Simulation summary

WC predicts that Pt₃CoFe₂ in P2/m has an electronic DOS in a window of about ±0.2 eV centered on the Fermi energy of 0.881 states/eV per atom, a spin polarization near the Fermi level of -56.43 % and a largest on-site spin moment of 3.004 μ_B.

DFT (r2SCAN) predicts that TiNb2 in I4/mmm has an in-plane ρ0 × λ (⊥ c) of 4.546 10⁻¹⁶ Ω m² and a ρλ figure of merit for c-axis transport of 7.373 10⁻¹⁶ Ω m².

DFT-PBEsol predicts that NiFe₂Mn₂ in I4mm (remark: doubtful) has a B0 of 200 GPa.

BLYP predicts that Pd₂Hf₃ in I4/mmm has an electronic DOS in a window of about ±0.4 eV centered on the Fermi energy of 0.859 states/eV per atom.